When Os on Zr's site in monoclinic ZrO2 [P21/c] (charge 0, spin 1, about C1 symmetry, nucleus: O with 3 Zr at 2.07 to 2.15 Å, 2.81 Å from the atom with the most spin) is calculated with DFT-HSE06, the ¹⁷O hyperfine coupling (Axx + Ayy + Azz)/3 is -7.52 MHz, the ¹⁷O anisotropic HFCC A_aniso (A∥ = A_iso + 2A_aniso) is -2.15 MHz, the ¹⁷O quadrupolar coupling constant CQ is 1.76 MHz, the EFG asymmetry (Vxx − Vyy)/Vzz is 0.37, the net spin within the atom's Voronoi cell is 0.029 electrons and the net s-electron spin within the atom's projector augmented-wave sphere is 0.002 electrons.
We ran r²SCAN on r²SCAN+rVV10 geometries on an O atom (in C5HCuF6O2; bonded to C and Cu; one of 2 alike) of the adsorbed product of the step O-H* + Cu(hfac)2 → O-Cu(hfac)* + Hhfac on (101)-oriented α-cristobalite SiO2 with a single-silanol surface concentration of 4.9 × 10¹⁴ cm⁻² (areal coverage of 0.61 per square nanometer) (remark: the product may have lower forms) and found that its Bader charge on O in the ground state is -1.12 e, its net Bader charge of the core-ionized oxygen atom, core-hole charge included is -0.69 e and its change in adsorbate Bader electron population from the ground state to the core-hole state (overestimates electron transfer) is 0.29.
We ran r²SCAN ΔSCF on a Ti atom (bonded to 5 N at 2.07 to 2.12 Å and 1 O at 2.08 Å; bonded to the added O; 2.2 Å into the electrode from the electrode's outer plane against the amorphous HfO2) at O on N's site (in the electrode's outer plane against the amorphous HfO2) in a stack of MIM capacitor with TiN(001) electrodes, amorphous HfO2 and amorphous SiO2 dielectrics and 1.7 added O per nm² (remark: atoms' shifts narrowly missed their lab check; one small model of the interface; the stack has a lower, rebuilt form) and found that its Ti 2p3/2 CEBE (zero at EF, scale calibrated to one measured line) is 455.11 eV and its Ti 2p core-level shift relative to the mean binding energy inside the defect-free electrode is -0.02 eV.
We ran HSE06 on r²SCAN geometries on an O atom (neighbours Ga at 1.85 Å (which has 3 O), Zn at 1.91 Å (3 O), Zn at 1.98 Å (4 O); 2.87 Å from the defect) at an O vacancy holding one H (charge 0; as H on metal; the missing O was bonded to 2 Ga and 2 Zn; nearest metals Zn at 1.7 Å, Zn at 2.0 Å, Ga at 2.2 Å, Ga at 2.4 Å and Zn at 3.4 Å) in amorphous InGaZnO4 (a-InGaZnO4) (remark: not checked against measurements; a learned potential made the glass; this form is never the stable one in HSE06) and found that its ¹⁷O a_iso is -49.0 MHz, its ¹⁷O HFC tensor principal value of least magnitude is -37.8 MHz, its principal ¹⁷O HFCC (middle in magnitude) is -37.8 MHz and its ¹⁷O HFC tensor principal value of greatest magnitude is -71.4 MHz.
We ran PBEsol (partly with r²SCAN force constants) + T-matrix on a Mo_Ga center in wurtzite GaN (q = +3) (remark: not checked against measurements; the defect's scattering is probably a little low; a charged defect's resonance can depend on the cell's size; from a small supercell, whose images affect the defect strongly) and found that its lowest resonance frequency in phonon scattering from the phase shifts, including broad resonances is 6.7 THz.
We ran RPBE//rev-vdW-DF2 on the reaction HCOOH* → HCO* + OH* on Ru(0001) precovered with 3.1 Me-amd per nm² (1.59 nm² cell, Me-amd: N,N'-dimethylacetamidinate) (remark: not checked against measurements; an adsorbed state may be short-lived) and found that its energy of reaction with all species adsorbed separately is 0.32 eV.
We ran DFT-r2SCAN on a near-interfacial V_O center in the SiO2 (amorphous)/β-Ga2O3(-201) stack (1.7 Å into the β-Ga2O3 from interface 1, total charge +2, reaction: H in the O vacancy + H on a nearby anion → the vacancy + H2) (remark: one path at one site in one model; the reactants have a lower arrangement; only H's modes are counted; not checked against measurements) and found that its vibrational zero-point term in the forward activation barrier for ¹H is -0.144 eV, its zero-point energy of the transition state minus that of the reactant state, with deuterium is -0.102 eV, its zero-point energy correction to the reverse barrier for hydrogen is -0.046 eV, its change in reverse barrier height due to zero-point energy, D case is -0.032 eV, its ZPE correction to the reaction energy (H) is -0.098 eV and its zero-point energy contribution to ΔE of reaction, with deuterium is -0.069 eV.
When the reaction MoBr* → Mo* + Br* on Si-terminated Mo3Si(110) precovered with 14.8 Si per nm² (1.35 nm² cell) is calculated with harmonic transition-state theory on RPBE//rev-vdW-DF2 (remark: the surface itself rearranges; the layer has a lower arrangement that the search missed; the layer rearranges into a higher form than its reference, and a lower one may exist), the log10 kf(200 °C) in s⁻¹ is 5.3, the log10 kf(300 °C) in s⁻¹ is 6.5, the log10 kf(400 °C) in s⁻¹ is 7.3 and the log10 of the reverse rate coefficient in s⁻¹ per surface site at 300 °C, for unit coverages of the reacting species is 12.0.
We ran DFT-HSE06 on In_Zn–N_O in wurtzite ZnO [P6_3mc, No. 186] (lowest-energy configuration for each charge state) (remark: it may have changed its form; not checked against measurements) and found that its change in defect formation energy at -2% biaxial strain in the (001) plane for charge state +1, with the Fermi level at the VBM is 200 meV.
When the reaction O-H* + Fe(iPr-amd)2 → O-Fe(iPr-amd)* + HiPr-amd (first ligand exchange; iPr-amd = N,N'-diisopropylacetamidinato) on hydroxylated monoclinic HfO2(-111) with 2.3 terminal and 2.3 bridging OH/nm² (1.31 nm² simulation cell) is calculated with r²SCAN+rVV10 (remark: not checked against measurements), the adsorption energy before reaction (negative if bound) is -1.93 eV, the reaction energy from separated reactants to separated products is -1.03 eV, the E(separated products, best site found) − E(separated reactants) is -1.37 eV, the energy of the adsorbed products relative to the separated reactants, before desorption is -2.33 eV and the energy required to desorb the gaseous product is 1.30 eV.
When an In atom (bonded to 5 O; 3.54 Å from the defect) (the lower in coupling of 2 such) at an O vacancy (charge 0; the missing O was bonded to 3 In and 1 Ga; nearest metals Ga at 1.7 Å, In at 1.9 Å, In at 2.4 Å, In at 2.9 Å and In at 3.5 Å) in a-InGaZnO (In:Ga:Zn = 10:1:1) is calculated with DFT-r2SCAN (remark: such values missed their lab check, which had only other elements; a learned potential made the glass), the ¹¹⁵In quadrupolar coupling constant C_Q is -351 MHz and the electric-field-gradient (EFG) asymmetry η is 0.54.
When an O atom (bonded to 3 Ga at 1.86 to 1.90 Å) (the lower in coupling of 2 such) in amorphous Ga-Zn-O with Ga:Zn = 2:1 (quenched structure 6, no defects) is calculated with DFT-r2SCAN (remark: such values missed their lab check; a learned potential made the glass), the ¹⁷O quadrupole coupling constant (C_Q) is 5.35 MHz and the electric-field-gradient (EFG) asymmetry η is 0.35.
We ran HISS on interstitial H near the Si2N2O/Si(001) interface (site in a-Si2N2O at 0.1 Å from interface no. 2, bound to 1 N in the +1 state and to 1 Si in the -1 state) (remark: one site in one model; a metastable level in HSE06; its depth differs with its charge; the same calculation in HSE06 missed its lab check) and found that its (0/-1) charge transition level above the Si VBM is 0.75 eV.
When Mg_Si–F_i in 4H-SiC (4H polytype, charge -1, C1 but nearly Cs symmetry, local vibrational mode: the highest of 6 found about its light atoms, mainly a stretch of C-F) is calculated with HSE06 at r²SCAN's lattice (remark: the structure changed as it relaxed; further local modes may be missing), the harmonic frequency is 1092 cm^-1.
When the elementary step IrH(PF3)4* → IrH(PF3)3* + PF3* over Ir(111) in the presence of 5.6 preadsorbed NH species per nm² (periodic surface cell of 1.61 square nanometres) is calculated with r²SCAN+rVV10//rev-vdW-DF2 (remark: the same calculation in rev-vdW-DF2 missed its lab check on clean surfaces' barriers; the layer has a lower arrangement that the search missed; the barrier may be too high, as the path starts above the reactants' lowest state; the layer rearranges into a higher form than its reference, and a lower one may exist; the search may have missed a lower arrangement of the layer; a lower path, on which other bonds change too, may exist; only an estimate, as no saddle converged), the Ea from the adsorbed reactant is 0.44 eV and the saddle-point energy with respect to the gaseous reactant is -0.59 eV.
When the reaction 1/2 H2(g) → H(surface) on H-covered ZrN(100) at a coverage of 14.3 H atoms/nm², starting from the clean surface (in-plane supercell area: 0.84 nm2) is calculated with rev-vdW-DF2//r²SCAN+rVV10 (remark: not checked against measurements; a rebuilt layer, which a real surface needn't reach), the ΔEr averaged over coverage from 0 to this value is -0.04 eV and the average reaction energy from 9.5 per nm² to this coverage is -0.10 eV.